First-principles data

formula, symmetry, system, method, remark, result
the third transition state in the aqueous cleavage of the Si-O bond of Si(CH3)(OH)2-OSiH3 (a cluster model of a low-k organosilicate) by water (helped by H2SO4), -, "3 further explicit waters, etchant at 1 mol/L, its parts already together, associative path; at this point: Si-O breaks and H transfer", B3LYP-D4/C-PCM, -, Si–O distance to the leaving group 2.297 Å; modulus of the imaginary frequency ω_i 142 cm⁻¹
"2×1-reconstructed Ge(001), otherwise H-terminated", -, "reaction SiH3CH3(g) → SiH3* + CH3* (dissociative adsorption) at the two atoms of one dimer (bare Ge and bare Ge), 2.56 nm² slab cell", r2SCAN+rVV10, this method missed its lab check on barriers, "activation energy with respect to the adsorbed reactant 1.49 eV; ΔE‡ measured from the infinitely separated reactants 1.00 eV; energy barrier of the reverse step 2.57 eV; overall reaction barrier, maximum energy rise from any state to a subsequent state 1.49 eV"
atomic Zn adsorbed on Cu(111), -, -, optB88-vdW//rev-vdW-DF2, the same calculation in rev-vdW-DF2 missed its lab check on binding energies, "harmonic-oscillator adsorption free energy at 10 Pa, 200 °C -0.13 eV; harmonic-oscillator adsorption free energy at 10 Pa, 300 °C 0.06 eV; harmonic-oscillator adsorption free energy at 10 Pa, 400 °C 0.26 eV"
gas-phase reaction Cu(iPrCp) → Cu + iPrCp, -, -, a collision-limit estimate on PBE0-D3(BJ), not checked against measurements, "maximum possible log10 k∞ at 200 °C, k∞ in s⁻¹ -4.9; maximum possible log10 k∞ at 300 °C, k∞ in s⁻¹ -1.1; maximum possible log10 k∞ at 400 °C, k∞ in s⁻¹ 1.6"
Mo(110) surface with a 1/2 ML (2×1) oxygen overlayer in threefold sites, -, "P atom (bonded to 3 H, and to Mo of the surface) of intact adsorbed PH3, at a coverage of 0.89/nm²", r2SCAN ΔSCF on r2SCAN+rVV10 geometries, not checked against measurements, "E_B(P 2p3/2) + Φ(adsorbate-free surface) − E_B(P 2p3/2 of P bonded to 3 H in gas-phase PH3) -1.18 eV; initial-state P 2p3/2 binding energy shift (vs. P bound to 3 H in gaseous PH3, work function of the adsorbate-free surface added) 1.98 eV; relaxation contribution to the P 2p3/2 chemical shift relative to P bonded to 3 H in the free PH3 molecule, after addition of the adsorbate-free substrate's work function -3.16 eV"
polar o-ZrO2 with 3.12% of the cations replaced by Ba and 1.56% of the O sites left vacant as compensation, -, "(111) layer under equibiaxial strain of +3%, one Zr31BaO63 special quasi-random cell, domain-wall-free switching with interchange of spacer and polar sublayers", HSE06 on r2SCAN+rVV10 geometries, the band's highest image may be no saddle, computed E_gap (at the transition state) 5.35 eV
(0001)-oriented Ru with a (2×2) superstructure of hcp-bound O (one O per four surface Ru atoms), -, "reaction Ru(dmbd)(CO)3 → C9H9O3Ru* + H* (by C-H scission, on the surface's metal atoms; Ru(dmbd)(CO)3 = tricarbonyl(2,3-dimethylbutadiene)ruthenium), supercell area 1.01 nm², p_gas = 10 Pa", transition-state theory on optB88-vdW//r2SCAN+rVV10, r2SCAN+rVV10 missed its lab check on sticking probabilities; assumes that the H is carried off; with estimated vibrations, "base-10 logarithm of the per-site net rate in s⁻¹ at 150 °C, assuming no competing reactions -6.1; base-10 logarithm of the per-site net rate in s⁻¹ at 250 °C, assuming no competing reactions -2.5; base-10 logarithm of the per-site net rate in s⁻¹ at 350 °C, assuming no competing reactions 0.0; base-10 logarithm of the per-site net rate in s⁻¹ at 450 °C, assuming no competing reactions 1.8"
gaseous GeMeBr, -, name: bromo(methyl)germanium, B2GP-PLYP-D3(BJ)//ωB97X-D3(BJ), not checked against measurements, vertical ionization energy 8.94 eV; adiabatic ionisation potential (AIP) 8.60 eV; E(neutral) − E(anion) with both at the neutral equilibrium geometry 0.90 eV; EA (adiabatic) 1.09 eV; vertical photodetachment energy of the anion 1.23 eV
"wz-AlN:Mg,Ti with 8.33% Mg and 8.33% Ti as percentages of all cation sites", -, "(0001)-oriented film at -1% biaxial strain, single Al40Mg4Ti4N48 special quasirandom structure", HSE06 on r2SCAN+rVV10 geometries, this method missed its lab check, computed E_gap (counting any defect levels) 3.25 eV
one Ne atom on free-standing graphene with a divacancy whose 4 rim atoms are replaced by O, -, -, r2SCAN+rVV10, r2SCAN+rVV10 missed its lab check on the few such cases measured, potential energy at the permeation saddle point relative to infinite gas–sheet separation 2.59 eV; adsorption energy E_ads in the physisorbed state (negative when bound) -0.075 eV; through-plane migration barrier (physisorbed state → TS) 2.66 eV
gaseous nitrosyl fluoride (FNO), -, "F atom (bonded to N), one molecule in free space", r2SCAN ΔSCF on r2SCAN+rVV10 geometries, -, fluorine 1s ionisation energy referred to the vacuum level and calibrated against one measured line 691.83 eV; ΔBE(F 1s) vs. F bonded to H in HF(g) -2.48 eV; initial-state component of the F 1s binding energy shift with respect to F bound to H in gaseous HF 0.07 eV; final-state contribution to the F 1s core-level shift relative to F bonded to H in gas-phase HF -2.55 eV
amorphous Si3N4 with 4.3 NH2 and 4.3 NH per nm², -, "etch step (*N)2(*NH)Si(NH2) + H2O(g) → (*N)2(*NH)Si(OH) + NH3(g) (H2O replacing NH2), at the Si that starts bonded to N at 1.71, N at 1.71, N at 1.81 and N at 1.85 Å, whose 1.71 Å bond breaks, 1.16 nm² cell", HSE06-D3(BJ)//r2SCAN+rVV10, "one patch of a glass that a learned potential made; one site of one small amorphous model; the surface is metastable, as it has a lower form", "computed band gap of the thin slab before the reaction step, including surface states 4.34 eV; HOMO level of the slab before the etch step (E_vac = 0) -5.17 eV; energy of the lowest unoccupied state of the initial slab, referenced to vacuum -0.83 eV"
F on O's site in amorphous In-Ga-Zn oxide (In:Ga:Zn = 2:3:1), -, "mean over 6 sites with 1 In + 1 Ga around the defect's anion, Fermi level at the conduction band minimum, against ½F2 and ½O2", HSE, a learned potential made the glass; not checked against measurements, "defect formation energy, q = +1 -0.77 eV"
amorphous SiO2 with 4.1×10¹⁴ OH/cm², -, "reaction [C6H4N3]* + MoO2Cl2 → Cl* + [C6H4N3]MoO2Cl at a full inhibitor layer of benzotriazole (bound by benzotriazole + OH* → C6H4N3* + H2O; 2.1 per nm²), supercell area 1.45 nm², p_gas = 10 Pa", transition-state theory on r2SCAN+rVV10, not checked against measurements; an unconfirmed saddle; one patch of a glass that a learned potential made; the slab has a lower form; with estimated vibrations, "base-10 logarithm of the per-site net rate in s⁻¹ at 250 °C, assuming no competing reactions -3.2; base-10 logarithm of the per-site net rate in s⁻¹ at 400 °C, assuming no competing reactions -2.6; base-10 logarithm of the per-site net rate in s⁻¹ at 550 °C, assuming no competing reactions -2.1"
freestanding (100)-oriented antipolar Pbca HfO2 thin film with a thickness of 6 cation layers, -, "reference cell for hkl: 10.0 × 5.2 × 5.0 Å, adsorbate loading per face: 1 HCl per 26 Å²", r2SCAN+rVV10, not checked against measurements, "surface relaxation of the metal-layer spacing d_1,2 compared with the bulk crystal (first layer outermost, mean of both surfaces) -0.4 %; surface relaxation of the metal-layer spacing d_2,3 compared with the bulk crystal (first layer outermost, mean of both surfaces) 0.0 %; surface relaxation of the metal-layer spacing d_3,4 compared with the bulk crystal (first layer outermost, mean of both surfaces) -0.1 %"
"aqueous GeH2(SiH3)-OH + F⁻ reaction (Ge–O cleavage, SiGe cluster model)", -, "associative pathway, 3 additional explicit waters, etchant concentration 1 mol/L", ωB97M-V/SMD//B3LYP-D4, "this method missed its lab check; no saddle was found, so a constrained structure stands in for it", "relative electronic energy of TS1 (Ge–F bond forming, separated reactants = 0) -9.8 kJ mol⁻¹; ΔE(TS3, Ge–O cleavage) relative to isolated reactants 31.3 kJ mol⁻¹"
"wz-GaN:Mg,Ge with 12.5% Mg and 12.5% Ge as percentages of all cation sites", -, "fully relaxed, single Ga36Mg6Ge6N48 SQS", GGA-PBEsol, not checked against measurements, static dielectric constant perpendicular to c at fixed strain 10.31; static dielectric constant along c at fixed strain 11.41
gas-phase reaction SnH3Cl → SnH2 + HCl, -, -, ωB97M(2)//PBE0-D3(BJ), not checked against measurements, reaction enthalpy ΔH_r at T = 298 K 163.8 kJ mol⁻¹
the second transition state in the aqueous cleavage of the Si-N bond of Si(NH2)2(OH)-N(SiH3)2 (a cluster model of silicon nitride) by F⁻, -, "3 further explicit waters, etchant at 1 mol/L, associative path; at this point: Si-N breaks", B3LYP-D4/C-PCM, -, Si–N distance to the leaving group 2.701 Å; modulus of the imaginary frequency ω_i 76 cm⁻¹
"RuCp2 adsorbed on GaN(0001), with OH on three in four of the top Ga atoms and H2O on the rest", -, "coverage 0.95 × 10¹⁴ cm⁻², molecular state", RPBE-D3//r2SCAN+rVV10, "not checked against measurements; the slab has an unscreened polarization field; the surface is metastable, as it has a lower form", adsorbate binding energy E_b (more negative = stronger binding) -0.54 eV
Al2O3 (aluminum oxide), R-3c, "corundum phase, strained along the (0001) normal, zero transverse strain", r²SCAN, -, relative change in volume ΔV/V_0 under 1.2% tensile strain 1.2 %; relative change in volume ΔV/V_0 under 3% tensile strain 3.0 %; relative change in volume ΔV/V_0 under 6% tensile strain 6.0 %; relative change in volume ΔV/V_0 under 9% tensile strain 9.0 %; relative change in volume ΔV/V_0 under 12% tensile strain 12.0 %
oxygen vacancy (V_O) close to the interface between amorphous SiO2 and amorphous InGaZnO4 (model 2), -, "in the amorphous SiO2, 1.7 Å away from interface 1", HISS, one site in one model; a metastable level in HSE06; a nearby site is lower; a lower state of another sort isn't counted; includes a wider rearrangement of the stack; the same calculation in HSE06 missed its lab check, (+2/+1) charge transition level above the a-InGaZnO4 VBM 3.13 eV; (+1/0) charge transition level above the a-InGaZnO4 VBM 2.62 eV
gas-phase reaction InF3 + HCl → InClF2 + HF, -, -, ωB97M-V//ωB97X-D3(BJ), -, enthalpy change of the reaction at 298 K -59.2 kJ mol⁻¹; Gibbs free energy change for the reaction at 100 °C and 1 bar -61.1 kJ mol⁻¹; Gibbs free energy change for the reaction at 200 °C and 1 bar -61.6 kJ mol⁻¹; Gibbs free energy change for the reaction at 300 °C and 1 bar -62.0 kJ mol⁻¹; Gibbs free energy change for the reaction at 400 °C and 1 bar -62.5 kJ mol⁻¹
substitutional N at the O site in amorphous InGaZnO4, -, "O site with Ga–O = 1.82 Å, Zn–O = 2.01 Å and In–O = 2.11 Å before defect formation", r²SCAN, "a learned potential made the glass; not checked against measurements, and a related check on crystals missed; the RPA puts such levels lower in energy; one site in one model", (1+/1−) level's depth below the conduction band minimum 0.78 eV
"clean (010) face of orthorhombic NiSi (Pnma, shortest axis b)", -, "surface Si atom (bonded to 4 Ni and Si, and to Cl of the adsorbate; 0.1 Å above the adsorbate-free surface's top heavy atom) beside reacted SiMe2Cl2 (split into C2H6ClSi (on Ni and Si) and Cl (on Si)), at a coverage of 0.89/nm²", r2SCAN ΔSCF on r2SCAN+rVV10 geometries, "its lab check passed, but had no case like this; the thin slab distorts; the surface is metastable, as it has a lower form; other products may be lower", silicon 2p3/2 electron binding energy below the Fermi level after calibration against a single experimental peak 99.88 eV; Si 2p3/2 core-level shift with respect to the substrate line 0.31 eV; ΔBE_initial(Si 2p3/2) vs. substrate peak 0.22 eV; screening component of the substrate-referenced silicon 2p3/2 binding-energy shift 0.09 eV
the aqueous equilibrium [Sn(H2O)5]²⁺ + NH2OH ⇌ [Sn(NH2OH)(H2O)5]²⁺, -, "ligand, in any protonation state: hydroxylamine", ωB97M-V/C-PCM//B3LYP-D4 with no outer waters, the same calculation in ωB97M-V/SMD missed its lab check, common logarithm of the equilibrium binding constant at 25 °C 7.4
sinoite (disilicon dinitride oxide), -, "Si vacancy defect, charge -1, spin 1/2, about C1 symmetry, nucleus: O with 2 Si at 1.63 Å, 2.59 Å from the atom with the most spin", HSE, this charge is never the stable one, ¹⁷O HFC principal value A_ii (lowest in magnitude) -1.39 MHz; ¹⁷O HFC principal value A_ii (second largest in magnitude) -1.45 MHz; ¹⁷O HFC principal value A_ii (greatest in magnitude) -26.1 MHz; core-polarization contribution to the ¹⁷O isotropic hyperfine coupling constant 6.54 MHz
gas-phase dissociation Ru(acac)(CO) → Ru(CO) + acac, -, acac: acetylacetonato, r2SCAN-D4//ωB97X-D3(BJ), not checked against measurements, bond cleavage energy at 0 K 3.89 eV
the aqueous oxidation of the Si-Si bond of Si(OH)3-SiH3 (a cluster model of silicon) by H2O2, -, "6 further explicit waters, etchant at 1 mol/L, multistep oxidation", PBE0-D3(BJ)/SMD//B3LYP-D4, this method missed its lab check, "free energy of the pre-reaction complex with respect to the isolated reactants at 25 °C 8.2 kJ mol⁻¹; Gibbs energy of the addition intermediate at 25 °C measured from the isolated reactants 65.6 kJ mol⁻¹; free energy of the second transition state (formation of the Si-O bond, cleavage of the Si-Si and O-O bonds and 2 hydrogen transfers) with respect to the isolated reactants at 25 °C 80.5 kJ mol⁻¹; relative free energy of the product complex (PC) at 25 °C, with the sum of the isolated reactants set to zero -518.5 kJ mol⁻¹"
an N vacancy near the interface of Si4O5N2 on Si(001), -, "2.1 Å into the amorphous Si4O5N2 from interface 1, at a site bonded to 3 Si", HSE, one site in one model; shallow levels aren't counted; the defect moves or rebonds away from this site; includes a wider rearrangement of the stack, thermodynamically stable charge state with the Fermi level at the Si valence band maximum 1 e; stable defect charge at the n-type limit of the Si gap (E_F = E_CBM) -1 e
ligand-exchange equilibrium [Hf(OH)2(H2O)6]²⁺ + C2H8O7P2 ⇌ [Hf(C2H6O7P2)(H2O)6]²⁺ + 2 H2O in water, -, "ligand, in any protonation state: 1-hydroxyethane-1,1-diphosphonate", LC-ωPBE-D3(BJ)/SMD//B3LYP-D4 with no outer waters, "not checked against measurements, and ωB97M-V/SMD's mean absolute error on binding constants is 8.1 log units", log K_eq at 25 °C 20.4
removal of one fluorine atom from an isolated ZrF3Cl molecule to leave ZrF2Cl, -, -, r2SCAN-D4//ωB97X-D3(BJ), not checked against measurements, bond cleavage energy at 0 K 6.65 eV